At the r²SCAN level, LiCu₂O₃ (space group Pmmn, No. 59) shows a nearest neighbours (Cu–O) of 1.83 Å and a nearest neighbours (Li–O) of 1.97 Å.
At the r²SCAN+rVV10 level, Ag₃NpI₂Cl₆ (space group C2/m, No. 12) shows a nearest neighbours (Np–Cl) of 2.61 Å, a nearest neighbours (Ag–I) of 2.78 Å and a nearest neighbours (Ag–Cl) of 2.80 Å.
At the r²SCAN level, Ti4Nb3Sn (space group P4/mmm) shows a nearest neighbours (Ti–Nb) of 2.81 Å and a nearest neighbours (Ti–Sn) of 2.90 Å.
According to r²SCAN, Mg₃InGa₃ (space group C2/m, No. 12) has a nearest neighbours (Ga–Ga) of 2.65 Å, a nearest neighbours (In–Ga) of 2.69 Å and a nearest neighbours (Mg–Ga) of 2.71 Å.
At the r²SCAN level, Nb₄InC₂N (space group P6̄m2, No. 187) shows a nearest neighbours (Nb–C) of 2.15 Å, a nearest neighbours (Nb–N) of 2.32 Å and a nearest neighbours (Nb–In) of 3.07 Å.
At the r²SCAN+rVV10 level, K₃PrHo₂Te₆ (space group C2/m, No. 12) shows a nearest neighbours (Ho–Te) of 3.08 Å, a nearest neighbours (Pr–Te) of 3.19 Å and a nearest neighbours (K–Te) of 3.43 Å.
According to r²SCAN, microcline (KAlSi₃O₈) has a nearest neighbours (Si–O) of 1.59 Å, a nearest neighbours (Al–O) of 1.74 Å and a nearest neighbours (K–O) of 2.76 Å.
According to r²SCAN, MnFe3Co8Ga4 (space group R-3m) has a nearest neighbours (Fe–Co) of 2.42 Å, a nearest neighbours (Co–Ga) of 2.43 Å and a nearest neighbours (Mn–Co) of 2.47 Å.
According to r²SCAN+rVV10, C₁₂H₁₂ClFN₂O₃ (space group P1̄, No. 2) has a nearest neighbours (C–Cl) of 1.78 Å.
At the r²SCAN level, La₂Pd₄InAl₃ (space group P4̄m2, No. 115) shows a nearest neighbours (Pd–Al) of 2.47 Å, a nearest neighbours (Pd–In) of 2.67 Å and a nearest neighbours (La–Pd) of 3.34 Å.
According to r²SCAN, Ti3NiPd3 (space group C2/m) has a nearest neighbours (Ti–Ni) of 2.44 Å, a nearest neighbours (Ni–Pd) of 2.52 Å and a nearest neighbours (Ti–Pd) of 2.57 Å.
At the r²SCAN+rVV10 level, Cs₂Ag₂ZrSe₄ (space group C222, No. 21) shows a nearest neighbours (Zr–Se) of 2.55 Å, a nearest neighbours (Ag–Se) of 2.67 Å and a nearest neighbours (Cs–Se) of 3.68 Å.
According to r²SCAN, La5Co4 (space group C2/m) has a nearest neighbours (Co–Co) of 2.24 Å and a nearest neighbours (La–Co) of 2.90 Å.
At the r²SCAN+rVV10 level, MnGa2Te3S (space group P1) shows a nearest neighbours (Ga–S) of 2.32 Å, a nearest neighbours (Mn–S) of 2.41 Å and a nearest neighbours (Ga–Te) of 2.61 Å.
At the r²SCAN level, Ag₁₂Zn₂Ga₅ (space group C2/m, No. 12) shows a nearest neighbours (Ag–Zn) of 2.62 Å and a nearest neighbours (Ag–Ga) of 2.65 Å.
According to r²SCAN, BaRuRhAs2 (space group I-4m2) has a nearest neighbours (Rh–As) of 2.43 Å, a nearest neighbours (Ru–As) of 2.43 Å and a nearest neighbours (Ba–As) of 3.47 Å.
At the r²SCAN+rVV10 level, FrBi₂S₄ (space group P1̄, No. 2) shows a nearest neighbours (S–S) of 2.08 Å, a nearest neighbours (Bi–S) of 2.56 Å and a nearest neighbours (Fr–S) of 3.52 Å.
According to r²SCAN+rVV10, C₅H₅N₃O (space group P2₁/c, No. 14) has a nearest neighbours (H–N) of 1.02 Å, a nearest neighbours (C–H) of 1.08 Å, a nearest neighbours (C–O) of 1.24 Å and a nearest neighbours (C–N) of 1.33 Å.
At the r²SCAN+rVV10 level, SrAg₂PbBr₆ (space group R3̄, No. 148) shows a nearest neighbours (Ag–Br) of 2.85 Å, a nearest neighbours (Pb–Br) of 3.01 Å and a nearest neighbours (Sr–Br) of 3.03 Å.
At the r²SCAN level, K2CdZn2S4 (space group C2/m) shows a nearest neighbours (Zn–S) of 2.29 Å, a nearest neighbours (Cd–S) of 2.65 Å and a nearest neighbours (K–S) of 3.29 Å.
According to r²SCAN, MnCoNiSb (space group F4̄3m, No. 216) has a nearest neighbours (Co–Sb) of 2.62 Å, a nearest neighbours (Mn–Co) of 2.62 Å and a nearest neighbours (Mn–Ni) of 2.62 Å.
According to r²SCAN+rVV10, Rb2FeTe2 (space group Ibam) has a nearest neighbours (Fe–Te) of 2.67 Å and a nearest neighbours (Rb–Te) of 3.60 Å.
At the r²SCAN level, La6N3SeS2 (space group C2/m) shows a nearest neighbours (La–N) of 2.61 Å, a nearest neighbours (La–S) of 2.96 Å and a nearest neighbours (La–Se) of 3.02 Å.
At the r²SCAN level, MgMnZn₄ (space group F4̄3m, No. 216) shows a nearest neighbours (Zn–Zn) of 2.51 Å, a nearest neighbours (Mg–Zn) of 2.96 Å and a nearest neighbours (Mn–Zn) of 2.96 Å.
At the r²SCAN level, La6PtAg (space group I4/mmm) shows a nearest neighbours (La–Ag) of 3.22 Å, a nearest neighbours (La–Pt) of 3.22 Å and a nearest neighbours (La–La) of 3.55 Å.
At the r²SCAN level, NbV₂In (space group P4/mmm, No. 123) shows a nearest neighbours (Nb–V) of 2.72 Å and a nearest neighbours (V–In) of 2.92 Å.
At the r²SCAN level, BaSc(AsO4)2 (space group C2/m) shows a nearest neighbours (As–O) of 1.67 Å, a nearest neighbours (Sc–O) of 2.09 Å and a nearest neighbours (Ba–O) of 2.75 Å.
At the r²SCAN level, Rh₃Te₂ (space group Ibam, No. 72) shows a nearest neighbours (Rh–Te) of 2.55 Å.
According to r²SCAN, Sr₂Cu₃InSn₄ (space group P4̄m2, No. 115) has a nearest neighbours (Cu–Sn) of 2.58 Å, a nearest neighbours (In–Sn) of 2.83 Å and a nearest neighbours (Sr–Sn) of 3.43 Å.
According to r²SCAN, Sr2NiAuAs2 (space group P-6m2) has a nearest neighbours (Au–As) of 2.47 Å, a nearest neighbours (Ni–As) of 2.47 Å and a nearest neighbours (Sr–Ni) of 3.24 Å.
At the r²SCAN level, CrPt₆Zn (space group P4/mmm, No. 123) shows a nearest neighbours (Cr–Pt) of 2.75 Å, a nearest neighbours (Pt–Pt) of 2.75 Å and a nearest neighbours (Pt–Zn) of 2.76 Å.
According to r²SCAN, Ca₃NiCu (space group P2₁/m, No. 11) has a nearest neighbours (Ni–Ni) of 2.28 Å, a nearest neighbours (Ca–Ni) of 2.86 Å and a nearest neighbours (Ca–Cu) of 3.01 Å.